Calculated properties

Formula & System & Theory & Remark & Result \\
\hline
Zn_6 cluster on the bare TiN(111) surface with Ti as the outermost layer & lowest form found, unreacted with the surface & RPBE & the same calculation in r2SCAN+rVV10 missed its lab check; a larger cell may hold a lower, longer shape; the slab's magnetism may be an artefact & cluster binding energy per atom vs. separated adatoms on the surface (positive = bound) 0.14 eV; E_detach (one atom to an isolated adatom) 0.29 eV; formation energy per metal atom (reference: bulk metal) -0.61 eV; Eb/n relative to isolated gas-phase atoms (positive = bound) 1.35 eV; dissociation energy into adsorbed 4-atom and 2-atom clusters 0.44 eV; dissociation energy into adsorbed 3-atom and 3-atom clusters 0.39 eV \\
supported cluster of 3 iridium atoms on bare β-Si₃N₄(0001) & lowest form found, unreacted with the surface & DFT (PBEsol) & the same calculation in r2SCAN+rVV10 missed its lab check; the surface is metastable, as it has a lower form & cluster binding energy per atom vs. separated adatoms on the surface (positive = bound) 0.30 eV; E_detach (one atom to an isolated adatom) 0.26 eV; formation energy per metal atom (reference: bulk metal) 1.21 eV; Eb/n relative to isolated gas-phase atoms (positive = bound) 7.17 eV \\
supported Rh_3 cluster on θ-TaN(0001) terminated by a complete NH layer at the next N positions & lowest form found, unreacted with the surface & r2SCAN+rVV10 & this method missed its lab check; rests on an intact structure that is metastable against reacting with the surface; the program warned about an electronic state; the slab's magnetism may be an artefact; an idealized termination & cluster binding energy per atom vs. separated adatoms on the surface (positive = bound) 0.84 eV; E_detach (one atom to an isolated adatom) 1.81 eV; formation energy per metal atom (reference: bulk metal) 3.13 eV; Eb/n relative to isolated gas-phase atoms (positive = bound) 2.66 eV \\
6-atom Zn cluster on the bare AlN(101̄0) surface & lowest form found, unreacted with the surface & HSE06+D3(BJ)//r2SCAN+rVV10 & the same calculation in r2SCAN+rVV10 missed its lab check; a larger cell may hold a lower, longer shape & cluster binding energy per atom vs. separated adatoms on the surface (positive = bound) 0.17 eV; Eb/n relative to isolated gas-phase atoms (positive = bound) 1.21 eV; dissociation energy into adsorbed 4-atom and 2-atom clusters 0.97 eV \\
2-atom Ir cluster on the bare MgO(100) surface & lowest form found, unreacted with the surface & DFT (PBEsol) & the same calculation in r2SCAN+rVV10 missed its lab check & cluster binding energy per atom vs. separated adatoms on the surface (positive = bound) 1.41 eV; E_detach (one atom to an isolated adatom) 2.82 eV; formation energy per metal atom (reference: bulk metal) 4.55 eV; Eb/n relative to isolated gas-phase atoms (positive = bound) 3.83 eV \\
2-atom Ag cluster on the bare InP(110) surface & lowest form found, unreacted with the surface & r2SCAN+rVV10 & this method missed its lab check & cluster binding energy per atom vs. separated adatoms on the surface (positive = bound) 0.51 eV; E_detach (one atom to an isolated adatom) 1.02 eV; formation energy per metal atom (reference: bulk metal) 0.70 eV; Eb/n relative to isolated gas-phase atoms (positive = bound) 2.47 eV \\
Ni_3 cluster on the clean α-Al₂O₃(0001) surface & lowest form found, unreacted with the surface & DFT (PBEsol) & the same calculation in r2SCAN+rVV10 missed its lab check; the flat form isn't level & cluster binding energy per atom vs. separated adatoms on the surface (positive = bound) 1.31 eV; E_detach (one atom to an isolated adatom) 1.82 eV; formation energy per metal atom (reference: bulk metal) 2.17 eV; Eb/n relative to isolated gas-phase atoms (positive = bound) 3.29 eV \\
a 6-atom W cluster on bare monoclinic HfO2(-111) & lowest form found, unreacted with the surface & rev-vdW-DF2 & the same calculation in r2SCAN+rVV10 missed its lab check; rests on an intact structure that is metastable against reacting with the surface; the program warned about an electronic state & cluster binding energy per atom vs. separated adatoms on the surface (positive = bound) 3.40 eV; E_detach (one atom to an isolated adatom) 4.03 eV; dissociation energy into adsorbed 4-atom and 2-atom clusters 4.52 eV; dissociation energy into adsorbed 3-atom and 3-atom clusters 5.22 eV \\